crystal  symmetry  system  functional  result
La4Pd3O8  I4/mmm  -0.8% biaxial strain in the (001) plane  TM  density of states within about 0.4 eV of the Fermi energy 0.159 states/eV per atom
PdIn  R3̄m  -  DFT-PBEsol  density of states within about 0.4 eV of the Fermi energy 0.352 states/eV per atom
Au₂B  Pnnm  -  DFT (r2SCAN)  density of states within about 0.4 eV of the Fermi energy 0.294 states/eV per atom; highest zone-center phonon frequency of the computed cell 525.9 cm⁻¹
SmRh₃C  Pm3̄m  -  PBEsol+SOC  density of states within about 0.4 eV of the Fermi energy 1.712 states/eV per atom; maximum atom-resolved spin moment 5.157 Bohr magnetons; maximum magnitude of the site-projected orbital moment 2.175 Bohr magnetons
Sr₆Ir₃Zn₂Cd  Cm  -  SCAN+rVV10  density of states within about 0.4 eV of the Fermi energy 0.564 states/eV per atom
Sc₂CoRu₂Ir  C2/m  -  DFT (r2SCAN)  density of states within about 0.4 eV of the Fermi energy 0.807 states/eV per atom; spin polarization near EF -6.57 %; highest zone-center phonon frequency of the computed cell 310.9 cm⁻¹; maximum atom-resolved spin moment 1.518 Bohr magnetons
Ti₆Al₃CN₂  C2/m  on the lattice of Hf6Al3CN2  optB88-vdW  density of states within about 0.4 eV of the Fermi energy 0.694 states/eV per atom
Zr₂Ge  P4/nmm  -  HSE12s  density of states within about 0.4 eV of the Fermi energy 0.606 states/eV per atom
MgCdSc₈Zr₂  I4/mmm  +1.6% biaxial strain in the (110) plane, other dimensions held  AM05  density of states within about 0.4 eV of the Fermi energy 1.505 states/eV per atom
IrNi2InB  P4/mmm  -  hybrid DFT (HSE06)  density of states within about 0.4 eV of the Fermi energy 0.343 states/eV per atom
V6CrMo3  Amm2  -  DFT-PBEsol  density of states within about 0.4 eV of the Fermi energy 1.065 states/eV per atom; isotropic shear modulus μ (Hill approximation) 49.86 GPa; Young's modulus E in the Hill approximation 139.4 GPa; highest zone-center phonon frequency of the computed cell 301.6 cm⁻¹; mixing energy relative to V₃Cr₂ and V₃Mo₂ in the I4/mmm structure 14.15 meV/atom; ν_VRH 0.398
Sc₂ZrPd₂Pt  Immm  -  DFT (LDA)  density of states within about 0.4 eV of the Fermi energy 0.590 states/eV per atom
In₂PAs  C2/m  -  GAM  density of states within about 0.4 eV of the Fermi energy 0.507 states/eV per atom
Ta3AlC2  P63/mmc  +0.5% uniaxial strain along [0001]  DFT-PBEsol  density of states within about 0.4 eV of the Fermi energy 0.191 states/eV per atom; energy relative to the unstrained structure 0.345 meV/atom; uniaxial stress (tension positive) 1.672 GPa
TaMnS₄  P2/m  -  rVV10  density of states within about 0.4 eV of the Fermi energy 0.462 states/eV per atom; spin polarization near EF -46.84 %; highest zone-center phonon frequency of the computed cell 366.4 cm⁻¹; maximum atom-resolved spin moment 2.249 Bohr magnetons
TaV₃Sn₄  Amm2  -  DFT (r2SCAN)  density of states within about 0.4 eV of the Fermi energy 0.745 states/eV per atom; highest zone-center phonon frequency of the computed cell 268.6 cm⁻¹; mixing energy relative to VSn and TaSn in the I4/mmm structure 23.06 meV/atom
NbZr₅C₆  P3̄m1  -  DFT (r2SCAN)  density of states within about 0.4 eV of the Fermi energy 0.205 states/eV per atom
TaW₃Si₈  Pmmm  -  MS-PBEl  density of states within about 0.4 eV of the Fermi energy 0.206 states/eV per atom
Zr₂CrPt  Cmmm  -  hybrid DFT (HSE06)  density of states within about 0.4 eV of the Fermi energy 0.658 states/eV per atom; spin polarization near EF -28.13 %; maximum atom-resolved spin moment 3.275 Bohr magnetons
Pt2ZnAl  P4/mmm  -  DFT (LDA)  density of states within about 0.4 eV of the Fermi energy 0.251 states/eV per atom
PdCuZn₂  Pmmn  -  DFT-PBEsol  density of states within about 0.4 eV of the Fermi energy 0.308 states/eV per atom
Ca6Mg3CdAl2  I4mm  -  DFT (r2SCAN)  density of states within about 0.4 eV of the Fermi energy 0.614 states/eV per atom; highest zone-center phonon frequency of the computed cell 220.7 cm⁻¹; mixing energy relative to Ca₃Mg₂Al and Ca₃Cd₂Al in the P4/mmm structure 1.682 meV/atom
B20 PtAl  P2₁3  -  PBEsol+SOC  density of states within about 0.4 eV of the Fermi energy 0.230 states/eV per atom
MgAgSe₂O₆  C2/m  -  r2SCAN+D3(BJ)  density of states within about 0.4 eV of the Fermi energy 0.212 states/eV per atom